DFT results

cristobalite-like GeSe2 (I-42d), interstitial argon atom / HSE (remark: this charge state isn't settled) / distance from the Ar atom to its nearest neighbour, Se (charge +2) 2.77 Å / distance from the Ar atom to its nearest neighbour, Se (charge 0) 2.97 Å / distance from the Ar atom to its nearest neighbour, Se (charge -2) 3.03 Å